Formula, Space group, Case, Theory, Result
TiNi2O4, Fd-3m, -, DFT (PBEsol), crystallographic density Dx 5.391 g cm⁻³; mean nearest-neighbour (NN) spacing 1.900 Å; unit-cell parameter a 8.267 Å; ⟨d⟩ from the Ni site to its 6 NNs 2.035 Å
GaInN2, P3m1, uniaxially strained by -4.5% along [1-100], GFN1-xTB (tight binding), lowest zone-centre optic mode frequency (negative when imaginary) 78.05 cm^-1